Relaxed structures from a DFT study of these cases:
- an N dangling bond (backed by two Si) with added H near the interface of SiO2 on Si3N4 (model 2)
- an N dangling bond (backed by two Si) near the interface of SiO2 on Si3N4 (model 2)

They can include metastable forms and reference structures, such as a clean host or a free molecule. Learned potentials proposed many of the starting structures, and made any amorphous part.

A periodic cell (H16N81O72Si94, charge -1), relaxed in r2SCAN:
263
Lattice="11.3 0 0 0 11.3 0 -0.2279 0.9257 25.4412" pbc="T T T"
O 9.854 2.139 0.09
O 3.105 3.417 0.133
Si 1.544 0.608 0.16
O 10.487 9.247 0.156
H 6.309 5.034 0.391
N 7.244 5.178 0.756
O 10.645 6.53 0.813
Si 8.709 1.29 0.898
N 2.078 5.885 0.868
O 2.934 0.944 0.977
H 7.667 9.004 0.98
H 2.423 6.796 1.195
N 6.997 8.295 1.235
N 0.344 0.127 1.25
N 7.332 2.35 1.345
Si 0.289 9.629 1.35
Si 3.092 2.482 1.471
N 1.812 9.029 1.498
N 9.589 4.221 1.571
Si 7.322 6.629 1.662
Si 7.883 3.95 1.794
H 5.654 0.436 1.913
N 1.576 3.028 2.214
Si 1.741 4.856 2.204
Si 10.19 5.745 2.179
Si 6.002 1.784 2.397
N 9.211 0.863 2.503
N 4.494 2.75 2.482
N 5.875 6.66 2.531
Si 5.867 8.35 2.541
Si 10.793 0.172 2.746
N 8.735 6.511 2.76
N 10.702 9.771 2.841
N 4.32 8.9 2.932
Si 2.646 9.264 2.909
N 0.369 5.568 3.049
H 5.319 6.009 3.048
H 9.928 9.194 3.129
H 2.567 0.338 3.283
N 7.487 4.259 3.494
N 2.77 4.905 3.579
N 2.824 10.823 3.809
Si 1.102 2.451 3.87
Si 3.794 3.534 3.928
Si 8.457 1.235 4.002
N 6.789 1.742 3.974
N 0.271 0.941 4.096
N 6.468 8.92 4.122
Si 8.161 5.676 4.173
N 1.981 8.255 4.188
H 0.992 8.493 4.248
Si 1.223 5.086 4.488
N 2.662 2.418 4.585
Si 4.79 8.798 4.59
Si 6.707 3.337 4.723
N 0.35 3.638 4.896
N 9.184 2.447 5.057
N 5.05 3.767 5.072
N 9.565 5.46 5.207
N 4.254 7.21 5.213
N 8.84 11.267 5.192
N 7.023 6.412 5.255
Si 7.308 8.127 5.354
Si 3.342 11.129 5.424
Si 2.59 7.418 5.506
N 8.993 8.236 5.541
Si 10.085 3.841 5.607
Si 0.424 0.268 5.755
N 1.762 5.902 5.825
N 4.255 9.782 5.861
Si 9.46 9.843 5.949
N 11.2 9.908 5.935
N 4.279 1.106 6.2
Si 2.844 2.025 6.226
Si 5.531 6.712 6.17
N 1.974 0.504 6.332
Si 9.211 1.267 6.292
N 7.351 3.795 6.277
Si 9.57 6.785 6.382
N 6.258 8.224 6.747
Si 4.861 3.864 6.827
N 10.771 1.157 6.918
N 2.07 8.026 7.083
Si 0.53 8.814 7.138
N 3.188 3.47 7.161
N 11.013 7.218 7.168
Si 5.321 9.579 7.224
N 5.46 5.459 7.323
Si 1.262 6.461 7.332
N 10.181 3.812 7.423
Si 7.213 5.183 7.351
N 8.799 10.034 7.53
N 6.133 11.06 7.514
Si 5.026 1.067 7.715
N 8.205 1.44 7.651
Si 7.296 2.851 7.746
N 8.589 6.177 7.663
N 5.625 2.649 7.839
Si 10.843 2.368 8.125
Si 7.698 11.163 8.133
H 9.04 9.307 8.193
N 1.131 2.647 8.642
Si 2.366 3.798 8.608
Si 9.28 4.834 8.572
N 0.142 9.536 8.615
H 11.107 10.489 8.555
N 1.814 5.477 8.68
N 4.602 9.368 8.733
N 7.714 4.142 8.759
H 4.11 8.487 8.918
N 4.26 0.804 9.293
H 7.708 11.001 9.558
N 10.364 1.903 9.831
N 10.1 5.249 10.022
Si 4.489 10.525 9.954
N 3.219 3.431 10.145
Si 2.2 6.405 10.067
N 3.688 7.273 10.066
Si 0.722 2.165 10.244
Si 0.023 8.836 10.153
H 4.576 6.841 10.28
N 1.352 7.836 10.427
Si 3.571 1.775 10.521
N 9.752 8.121 10.597
H 7.064 8.422 10.597
N 1.946 1.153 10.811
N 3.074 10.073 10.939
Si 9.638 6.513 11.061
Si 2.89 8.404 11.113
N 7.843 1.576 11.234
N 0.22 10.18 11.168
N 5.749 10.714 11.16
N 0.713 3.519 11.265
Si 9.501 1.994 11.369
H 7.231 2.375 11.357
Si 8.269 8.669 11.383
Si 2.294 3.979 11.525
Si 10.707 4.513 11.514
N 8.6 10.34 11.453
N 2.246 5.626 11.601
O 8.059 6.312 11.614
Si 1.71 10.962 11.553
Si 7.281 11.357 11.734
Si 10.14 10.642 12.03
N 4.415 1.619 12.116
N 9.518 3.509 12.187
N 10.431 0.992 12.43
O 4.642 5.371 12.421
N 10.721 6.046 12.351
Si 5.102 11.375 12.599
N 3.244 7.877 12.703
Si 3.263 6.195 12.843
O 2.678 3.396 12.976
O 7.039 3.935 12.952
N 8.17 8.258 13.106
Si 7.81 6.584 13.263
N 1.554 11.223 13.301
Si 5.735 4.762 13.439
H 3.59 8.523 13.395
N 6.636 11.405 13.39
Si 3.925 2.548 13.509
Si 8.577 3.898 13.541
O 4.067 10.523 13.485
N 10.303 10.158 13.677
Si -0.054 11.593 13.821
O 6.373 6.192 13.948
N 8.872 5.498 14.126
Si 10.407 6.283 14.063
O 4.946 3.589 14.256
Si 9.181 9.057 14.278
Si 2.895 11.288 14.319
O 2.896 5.774 14.368
O 3.456 1.489 14.63
O 8.764 2.802 14.732
O 10.088 7.757 14.734
O 0.321 5.697 14.954
Si 6.926 11.006 15.04
O 0.078 0.93 15.275
O 8.169 9.931 15.254
Si 1.819 5.56 15.554
O 5.607 10.317 15.707
O 2.876 10.543 15.747
O 7.138 1.097 15.889
Si 8.276 2.214 16.173
O 1.883 4.059 16.163
Si 4.249 10.144 16.553
O 2.177 6.654 16.694
Si 10.972 0.887 16.848
O 9.425 1.342 16.933
O 4.044 8.592 16.922
O 7.819 3.514 17.061
O 3.035 2.024 17.332
Si 1.792 3.041 17.415
O 9.014 5.961 17.395
O 0.47 2.118 17.499
O 10.677 8.087 17.517
O 0.061 10.718 17.46
Si 2.957 7.669 17.689
O 4.336 11.07 17.87
Si 7.899 4.885 17.951
O 6.408 5.561 18.071
Si 0.243 9.277 18.235
Si 10.104 6.773 18.3
O 1.797 8.688 18.316
Si 3.762 1.144 18.468
O 3.945 6.777 18.663
O 1.808 3.886 18.783
O 0.091 5.88 18.752
O 4.96 2.066 19.038
Si 5.26 5.945 19.188
O 8.488 4.564 19.419
O 2.716 0.817 19.674
Si 0.844 4.791 19.709
O 9.38 7.316 19.651
O 10.841 9.487 19.703
O 4.689 4.566 19.82
O 8.776 2.118 20.099
Si 4.951 3.063 20.317
O 10.934 3.866 20.315
Si 9.328 3.641 20.441
O 6.019 6.739 20.39
Si 9.874 8.52 20.62
O 1.888 5.456 20.753
O 6.437 11.761 20.772
Si 7.483 1.687 20.993
O 6.431 2.953 20.984
Si 2.932 1.141 21.257
O 3.733 2.584 21.306
O 8.542 9.179 21.268
O 10.814 7.929 21.791
O 8.909 4.01 21.947
O 3.981 11.342 21.852
O 1.507 1.097 22.021
Si 5.918 6.503 22.006
Si 2.662 6.031 22.089
Si 5.57 11.319 22.116
O 4.292 6.24 22.21
O 2.121 7.547 22.198
O 8.174 1.318 22.416
O 6.113 9.851 22.381
O 1.097 9.922 22.53
O 6.643 5.192 22.58
Si 7.534 9.109 22.563
O 6.887 7.618 22.729
Si 0.813 8.351 22.667
Si 0.795 11.393 23.122
Si 7.927 4.428 23.174
O 2.136 5.022 23.235
O 5.885 0.938 23.435
O 10.483 11.527 23.388
Si 7.352 1.562 23.8
O 8.388 9.816 23.767
O 7.249 3.161 23.933
O 8.89 5.192 24.219
O 0.51 7.97 24.183
Si 9.378 10.94 24.485
O 1.551 11.634 24.525
O 1.046 2.82 24.592
Si 1.555 4.364 24.595
N 0.152 5.265 25.068
N 8.25 12.2 25.123
Si 9.87 4.668 25.436
Si 0.412 6.956 25.406

A periodic cell (H16N81O72Si94, charge +1), relaxed in HSE06:
263
Lattice="11.3 0 0 0 11.3 0 -0.2279 0.9257 25.4412" pbc="T T T"
Si 1.689 0.497 0.135
O 9.919 2.083 0.123
O 3.124 3.33 0.149
O 10.318 9.216 0.112
H 6.304 5.005 0.342
N 7.215 5.17 0.751
N 2.116 5.761 0.849
H 7.525 8.996 0.802
Si 8.72 1.277 0.888
O 10.749 6.587 0.861
O 3.031 0.862 0.977
H 2.853 6.434 1.001
N 6.935 8.285 1.194
N 7.374 2.332 1.36
Si 11.22 9.441 1.386
Si 3.124 2.417 1.491
N 9.582 4.231 1.529
N 0.669 11.102 1.461
Si 7.272 6.626 1.643
N 1.564 9.781 1.675
Si 7.882 3.959 1.784
H 5.71 0.413 1.911
N 1.595 2.916 2.233
Si 1.739 4.751 2.193
Si 10.19 5.728 2.161
Si 6.04 1.762 2.407
N 9.313 0.841 2.48
N 4.504 2.678 2.51
N 5.799 6.682 2.486
Si 5.817 8.374 2.5
N 8.721 6.506 2.714
N 4.262 8.98 2.887
N 10.497 9.662 2.888
Si 10.806 11.376 2.915
N 0.376 5.496 3.01
H 5.34 6.06 3.122
Si 2.676 9.549 3.068
H 9.645 9.221 3.199
H 3.115 0.536 3.333
N 7.493 4.26 3.475
N 2.768 4.845 3.555
Si 1.126 2.408 3.918
Si 3.804 3.496 3.949
N 2.935 11.022 3.89
Si 8.505 1.25 3.99
N 6.834 1.736 3.963
N 1.942 8.417 4.143
N 6.437 8.949 4.061
N 0.305 0.877 4.172
Si 8.167 5.68 4.151
H 0.971 8.674 4.313
Si 1.226 5.049 4.466
N 2.668 2.413 4.644
Si 4.789 8.843 4.59
Si 6.731 3.338 4.721
N 0.352 3.615 4.901
N 9.204 2.452 5.044
N 5.07 3.751 5.065
N 4.231 7.25 5.148
N 9.575 5.472 5.173
N 7.008 6.445 5.174
N 8.878 11.276 5.159
Si 7.3 8.147 5.297
Si 2.568 7.475 5.451
N 8.986 8.259 5.497
Si 3.382 11.183 5.549
Si 10.079 3.852 5.616
N 1.741 5.965 5.741
Si 0.437 0.265 5.862
N 4.259 9.799 5.885
N 11.202 9.91 5.942
Si 9.457 9.854 5.955
Si 5.524 6.727 6.108
N 4.287 1.151 6.263
Si 9.218 1.274 6.291
Si 2.84 2.057 6.301
N 7.372 3.818 6.26
N 1.988 0.512 6.417
Si 9.562 6.798 6.355
N 6.244 8.241 6.674
Si 4.875 3.872 6.825
N 10.766 1.175 6.943
N 2.057 8.052 7.024
N 11.014 7.213 7.135
Si 0.506 8.802 7.149
N 3.2 3.514 7.172
Si 5.344 9.589 7.246
N 5.468 5.484 7.267
Si 1.274 6.47 7.293
N 10.17 3.829 7.414
Si 7.21 5.2 7.351
N 8.794 10.06 7.514
N 6.147 11.079 7.514
N 8.206 1.463 7.63
N 8.581 6.198 7.626
Si 7.315 2.879 7.738
Si 5.054 1.093 7.769
N 5.647 2.681 7.845
Si 7.708 11.189 8.141
Si 10.832 2.398 8.151
H 9.181 9.447 8.221
N 1.135 2.667 8.624
Si 2.368 3.822 8.623
Si 9.28 4.869 8.568
N 1.825 5.506 8.644
N 0.085 9.506 8.611
H 11.219 10.502 8.601
N 7.712 4.179 8.741
N 4.652 9.367 8.753
H 4.179 8.477 8.963
N 4.279 0.814 9.307
H 7.755 11.043 9.565
N 10.372 1.93 9.828
N 10.091 5.263 10.015
N 3.697 7.285 10.05
Si 4.511 10.532 9.974
N 3.219 3.438 10.139
Si 2.208 6.42 10.053
Si 0.734 2.179 10.242
Si 0.018 8.826 10.17
H 4.568 6.839 10.303
N 1.363 7.847 10.412
Si 3.574 1.783 10.536
N 9.756 8.124 10.605
H 7.067 8.425 10.592
N 1.953 1.158 10.796
N 3.084 10.081 10.927
Si 9.634 6.52 11.074
Si 2.897 8.411 11.109
N 0.231 10.192 11.142
N 7.858 1.578 11.243
N 0.719 3.539 11.246
N 5.766 10.727 11.163
Si 9.514 1.997 11.383
H 7.254 2.376 11.402
Si 8.267 8.67 11.388
N 8.604 10.343 11.437
Si 2.298 3.993 11.521
Si 10.705 4.518 11.512
Si 1.717 10.969 11.55
N 2.256 5.639 11.58
O 8.057 6.326 11.608
Si 7.295 11.362 11.754
Si 10.147 10.64 12.012
N 4.418 1.623 12.113
N 9.529 3.511 12.191
N 10.722 6.046 12.345
N 10.455 0.986 12.414
O 4.641 5.377 12.416
Si 5.109 11.382 12.601
N 3.252 7.883 12.69
Si 3.267 6.203 12.837
O 7.046 3.949 12.939
O 2.682 3.4 12.961
N 8.173 8.258 13.1
Si 7.809 6.587 13.26
N 1.563 11.218 13.291
Si 5.738 4.768 13.429
H 3.606 8.529 13.375
N 6.64 11.407 13.393
Si 3.926 2.554 13.505
Si 8.577 3.906 13.543
O 4.072 10.525 13.473
N 10.307 10.146 13.647
Si -0.047 11.572 13.812
O 6.374 6.195 13.938
N 8.873 5.506 14.117
Si 10.407 6.287 14.06
O 4.952 3.591 14.238
Si 9.185 9.055 14.267
Si 2.904 11.287 14.31
O 2.881 5.778 14.352
O 3.453 1.491 14.614
O 8.755 2.814 14.733
O 10.093 7.76 14.724
O 0.316 5.695 14.945
Si 6.932 10.998 15.043
O 8.18 9.931 15.239
O 0.062 0.874 15.276
Si 1.813 5.561 15.544
O 5.616 10.306 15.709
O 2.891 10.54 15.733
O 7.15 1.086 15.885
Si 8.274 2.213 16.169
O 1.877 4.064 16.16
Si 4.255 10.136 16.549
O 2.168 6.657 16.679
Si 10.961 0.862 16.848
O 9.429 1.358 16.936
O 4.033 8.593 16.937
O 7.798 3.502 17.058
O 3.056 2.045 17.335
Si 1.789 3.031 17.396
O 8.994 5.938 17.419
O 0.493 2.08 17.474
O 10.647 8.065 17.547
O 0.023 10.697 17.491
Si 2.94 7.664 17.681
O 4.332 11.067 17.863
Si 7.873 4.864 17.95
O 6.388 5.547 18.079
Si 0.221 9.254 18.249
Si 10.083 6.747 18.317
O 1.773 8.668 18.319
Si 3.76 1.137 18.455
O 3.918 6.757 18.655
O 1.774 3.86 18.776
O 0.066 5.856 18.781
O 4.957 2.035 19.062
Si 5.228 5.927 19.175
O 8.448 4.522 19.422
O 2.704 0.807 19.661
Si 0.808 4.744 19.705
O 9.366 7.272 19.681
O 10.833 9.442 19.735
O 4.676 4.545 19.822
O 8.745 2.078 20.117
Si 4.93 3.046 20.32
O 10.898 3.821 20.314
Si 9.296 3.606 20.429
O 5.961 6.717 20.4
Si 9.843 8.488 20.626
O 1.846 5.368 20.786
O 6.417 11.731 20.793
Si 7.452 1.662 20.999
O 6.396 2.919 21.022
Si 2.914 1.135 21.231
O 3.705 2.573 21.308
O 8.493 9.145 21.251
O 8.88 3.97 21.944
O 10.744 7.924 21.855
O 3.941 11.339 21.862
O 1.49 1.074 22.022
Si 5.868 6.466 22.002
Si 2.629 5.949 22.093
Si 5.526 11.301 22.114
O 4.251 6.177 22.238
O 2.069 7.461 22.208
O 8.137 1.296 22.439
O 6.04 9.824 22.375
Si 7.457 9.075 22.509
O 1.087 9.871 22.52
O 6.625 5.181 22.596
O 6.821 7.596 22.728
Si 0.788 8.301 22.66
Si 0.791 11.343 23.077
Si 7.904 4.401 23.156
O 2.115 4.944 23.267
O 10.486 11.493 23.403
O 5.843 0.91 23.45
O 8.309 9.82 23.713
Si 7.29 1.565 23.794
O 7.222 3.156 23.959
O 8.892 5.127 24.216
O 0.561 7.965 24.218
Si 9.27 10.956 24.374
O 1.557 11.535 24.505
Si 1.561 4.304 24.631
O 1.043 2.737 24.703
N 0.158 5.221 25.108
N 8.221 12.198 25.111
Si 9.867 4.625 25.424
Si 0.457 6.912 25.402

A periodic cell (H16N81O72Si94, net moment 1 μB), relaxed in HSE06:
263
Lattice="11.3 0 0 0 11.3 0 -0.2279 0.9257 25.4412" pbc="T T T"
Si 1.539 0.631 0.148
O 9.858 2.128 0.104
O 3.102 3.377 0.149
O 10.456 9.259 0.13
H 6.297 5.034 0.377
N 7.221 5.183 0.762
N 2.084 5.819 0.848
O 10.669 6.539 0.823
Si 8.695 1.295 0.895
H 7.632 9.003 0.92
O 2.929 0.916 0.964
H 2.607 6.646 1.117
N 6.987 8.299 1.233
N 0.362 0.121 1.272
Si 0.188 9.685 1.313
N 7.331 2.35 1.353
Si 3.095 2.445 1.486
N 9.573 4.223 1.555
N 1.766 9.024 1.572
Si 7.304 6.631 1.663
Si 7.872 3.957 1.791
H 5.666 0.432 1.915
N 1.574 2.988 2.221
Si 1.729 4.806 2.191
Si 10.182 5.733 2.165
Si 6.004 1.781 2.402
N 9.213 0.862 2.503
N 4.49 2.726 2.49
N 5.849 6.687 2.526
Si 5.884 8.374 2.548
N 8.729 6.506 2.747
Si 10.782 0.191 2.772
N 10.709 9.771 2.83
N 0.364 5.536 3.028
N 4.343 8.969 2.956
Si 2.703 9.338 3.01
H 5.33 6.046 3.091
H 9.996 9.161 3.192
N 7.483 4.262 3.488
H 2.098 0.226 3.595
N 2.759 4.882 3.561
N 2.821 10.869 3.836
Si 1.108 2.46 3.887
Si 3.792 3.52 3.928
Si 8.455 1.243 4.005
N 6.791 1.744 3.974
N 0.292 0.932 4.104
N 1.961 8.234 4.122
N 6.491 8.932 4.116
Si 8.167 5.672 4.167
H 0.989 8.514 4.24
Si 1.217 5.071 4.472
N 2.658 2.423 4.605
Si 4.834 8.809 4.622
Si 6.707 3.341 4.72
N 0.34 3.636 4.898
N 9.187 2.447 5.053
N 5.05 3.766 5.065
N 9.57 5.462 5.194
N 7.029 6.42 5.237
N 4.261 7.221 5.184
N 8.853 11.273 5.182
Si 7.325 8.126 5.347
Si 2.594 7.406 5.468
N 9.005 8.243 5.533
Si 3.357 11.146 5.462
Si 10.073 3.843 5.614
Si 0.417 0.273 5.788
N 1.766 5.906 5.792
N 4.272 9.798 5.866
N 11.202 9.909 5.923
Si 9.46 9.852 5.954
Si 5.537 6.71 6.149
N 4.277 1.117 6.22
Si 2.845 2.039 6.246
N 1.976 0.509 6.333
Si 9.212 1.27 6.293
N 7.356 3.804 6.265
Si 9.573 6.782 6.374
N 6.25 8.23 6.714
Si 4.869 3.864 6.821
N 10.77 1.166 6.923
N 2.069 8.033 7.024
N 11.025 7.208 7.144
Si 0.523 8.802 7.124
N 3.197 3.48 7.164
Si 5.337 9.589 7.236
Si 7.217 5.188 7.345
N 5.468 5.465 7.3
Si 1.276 6.46 7.309
N 10.17 3.813 7.419
N 8.799 10.051 7.523
N 6.143 11.072 7.514
N 8.21 1.453 7.646
N 8.591 6.181 7.648
Si 5.036 1.077 7.732
Si 7.304 2.863 7.737
N 5.635 2.658 7.831
Si 10.836 2.379 8.136
Si 7.705 11.18 8.138
H 9.127 9.39 8.215
N 1.132 2.655 8.628
Si 2.369 3.804 8.61
Si 9.278 4.843 8.571
N 0.119 9.509 8.597
H 11.191 10.492 8.566
N 7.71 4.158 8.744
N 1.829 5.489 8.658
N 4.631 9.368 8.74
H 4.16 8.479 8.945
N 4.269 0.806 9.291
H 7.734 11.022 9.563
N 10.373 1.916 9.827
N 10.095 5.249 10.018
Si 4.505 10.53 9.959
N 3.22 3.429 10.135
Si 2.214 6.41 10.055
N 3.701 7.278 10.053
Si 0.733 2.171 10.239
Si 0.029 8.826 10.15
H 4.577 6.837 10.294
N 1.367 7.839 10.411
Si 3.573 1.774 10.522
N 9.763 8.12 10.595
H 7.074 8.422 10.588
N 1.953 1.153 10.798
N 3.086 10.076 10.93
Si 9.645 6.515 11.063
Si 2.898 8.405 11.105
N 0.233 10.182 11.142
N 7.861 1.572 11.241
N 5.764 10.721 11.154
N 0.721 3.528 11.252
Si 9.516 1.991 11.374
H 7.255 2.37 11.387
Si 8.277 8.664 11.38
N 8.608 10.337 11.438
Si 2.302 3.984 11.515
Si 10.71 4.511 11.509
Si 1.719 10.963 11.546
N 2.26 5.63 11.583
O 8.066 6.325 11.604
Si 7.295 11.354 11.742
Si 10.152 10.636 12.011
N 4.419 1.615 12.104
N 9.533 3.504 12.189
N 10.727 6.042 12.341
N 10.456 0.982 12.412
O 4.649 5.378 12.414
Si 5.109 11.375 12.592
N 3.251 7.877 12.689
Si 3.271 6.197 12.835
O 7.053 3.948 12.936
O 2.691 3.399 12.958
N 8.179 8.256 13.096
Si 7.819 6.584 13.254
N 1.565 11.214 13.29
Si 5.746 4.766 13.425
H 3.603 8.524 13.376
N 6.639 11.401 13.384
Si 3.934 2.548 13.495
Si 8.585 3.904 13.538
O 4.076 10.521 13.473
N 10.311 10.147 13.65
Si -0.044 11.576 13.809
O 6.384 6.192 13.936
N 8.882 5.504 14.113
Si 10.415 6.288 14.055
O 4.961 3.585 14.23
Si 9.187 9.056 14.263
Si 2.908 11.286 14.307
O 2.893 5.775 14.354
O 3.46 1.49 14.61
O 8.764 2.817 14.732
O 10.096 7.76 14.72
O 0.328 5.705 14.943
Si 6.934 11.005 15.037
O 8.177 9.932 15.233
O 0.068 0.895 15.267
Si 1.824 5.568 15.546
O 5.618 10.325 15.714
O 2.893 10.547 15.734
O 7.156 1.096 15.875
Si 8.283 2.22 16.169
O 1.884 4.075 16.168
Si 4.257 10.152 16.554
O 2.185 6.668 16.676
Si 10.971 0.877 16.84
O 9.432 1.354 16.93
O 4.046 8.606 16.934
O 7.819 3.514 17.058
O 3.043 2.048 17.352
Si 1.787 3.049 17.411
O 9.004 5.961 17.414
O 0.484 2.105 17.471
O 10.664 8.084 17.534
O 0.048 10.713 17.47
Si 2.957 7.674 17.681
O 4.324 11.08 17.87
Si 7.891 4.878 17.952
O 6.401 5.551 18.074
Si 0.237 9.272 18.238
Si 10.091 6.774 18.316
O 1.789 8.682 18.311
Si 3.756 1.149 18.477
O 3.939 6.77 18.651
O 1.773 3.883 18.784
O 0.073 5.883 18.781
O 4.958 2.052 19.059
Si 5.248 5.937 19.179
O 8.476 4.549 19.419
O 2.712 0.819 19.689
Si 0.821 4.783 19.719
O 9.371 7.318 19.668
O 10.845 9.479 19.713
O 4.685 4.558 19.82
O 8.766 2.11 20.117
Si 4.944 3.06 20.324
O 10.915 3.861 20.332
Si 9.312 3.635 20.444
O 5.995 6.729 20.389
Si 9.864 8.526 20.622
O 1.87 5.426 20.775
O 6.436 11.755 20.79
Si 7.473 1.686 21.003
O 6.418 2.944 21.003
Si 2.937 1.141 21.265
O 3.73 2.582 21.319
O 8.53 9.187 21.265
O 10.786 7.952 21.819
O 8.885 4.007 21.948
O 3.976 11.341 21.864
Si 5.899 6.501 22
O 1.528 1.09 22.068
Si 2.651 6.022 22.087
Si 5.562 11.319 22.125
O 4.276 6.241 22.216
O 2.1 7.535 22.185
O 8.158 1.321 22.433
O 6.098 9.853 22.399
Si 7.515 9.105 22.546
O 6.625 5.2 22.597
O 1.101 9.911 22.562
O 6.869 7.62 22.715
Si 0.805 8.34 22.667
Si 0.792 11.38 23.132
Si 7.908 4.428 23.17
O 2.137 5.035 23.261
O 5.869 0.938 23.448
O 10.48 11.531 23.386
Si 7.327 1.573 23.802
O 8.371 9.82 23.754
O 7.235 3.168 23.949
O 8.881 5.177 24.219
O 0.535 7.957 24.194
Si 9.341 10.958 24.443
O 1.04 2.816 24.581
Si 1.56 4.364 24.605
O 1.499 11.588 24.584
N 0.145 5.247 25.088
N 8.235 12.204 25.122
Si 9.856 4.658 25.43
Si 0.416 6.935 25.402
